First-principles data

formula & symmetry & functional & near-Fermi-level density of states (DOS, window half-width ≈ 0.4 eV) [states/eV per atom] \\
\hline
Zr6MoAg & C2/m & DFT-PBEsol & 1.051 \\